Q: What does HSE06 give for a P(O) center in zinc oxide (ZnO) (charge 0, spin 1/2, about C1 symmetry)?
A: The summed spin population Σρ(O) is 0.25 electrons, the summed spin population Σρ(P) is 0.55 electrons and the summed spin population Σρ(Zn) is 0.20 electrons.

Task: estimate the DD-PBE0 on HSE06 geometries result for the V(O)-V(O) complex in cubic yttria (charge -1, spin 1/2, about C2 symmetry).
Answer: summed spin population Σρ(O) 0.30 electrons and summed spin population Σρ(Y) 0.70 electrons